Calculated properties

With SevenNet-0 (machine-learned potential), we obtain for beta-Ga2O3 a formation energy per atom of -1.89 eV per atom. In the lab, it shows a formation enthalpy of -1080 kJ/mol (298 K).
With r²SCAN, we obtain for tetragonal PbZnSnSe4 in I-4 (ε_[001] = -1%, uniaxial) a calculated electronic band gap of 0.84 eV.
Calculations on trigonal Ge3Si in P3m1 (biaxially strained by +1.2% in the (0001) plane) with PBEsol yield an atomic volume of 22.6 Å³ per atom.
Calculations on rhombohedral MgSnN2 in R3m (biaxially strained by +1% in the (11-20) plane) with PET-MAD-S 1.6 (machine-learned potential) (remark: without LO-TO splitting) yield a highest-frequency Γ mode without LO–TO splitting of 689 1/cm.
With rigid-ion Morse (force field), we obtain for rhombohedral MgSiO3 in R3c a lowest q = 0 optical phonon frequency ν_opt (minus sign if imaginary) of 200.7 1/cm.
With HSE06, we obtain for a nanosheet of Sb2Te3 a calculated electronic band gap of 1.11 eV.
With PBEsol0, we obtain for monoclinic LuAlGa2O6 in Cm a calculated minimum direct band gap of 5.025 eV.
Calculations on orthorhombic NbAg in Cmmm (keeping the MoAg lattice) with PBEsol yield a mean nearest-neighbor separation of 2.631 angstrom and a ⟨d⟩ from the Nb site to its 14 NNs of 2.928 angstrom.